{"compound": "InGaAlP3 (indium gallium aluminum phosphide)", "space_group": "Cm", "system": "at p = 1 GPa", "method": "PBE", "lattice constant a [Å]": 13.19, "lattice constant b [Å]": 3.973, "lattice constant c [Å]": 5.633, "density [g/cm³]": 3.788, "mean distance to the nearest neighbour [Å]": 2.399, "shortest distance from Ga to its first shell of neighbours [Å]": 2.373}
{"compound": "Fe4PbGe6", "space_group": "I-42m", "method": "PBE", "formation energy [eV/atom]": 0.0}
{"compound": "GeSi2", "space_group": "P3m1", "system": "-3% [0001] uniaxial strain, lateral dimensions fixed", "method": "Tersoff (force field)", "remark": "without LO-TO splitting", "highest zone-center phonon [cm-1]": 537}
{"compound": "InPbSi (indium lead silicide)", "space_group": "P6_3/mmc", "method": "LDA", "remark": "doubtful: it includes the strain energy of another functional's geometry", "formation energy [eV/atom]": 0.4}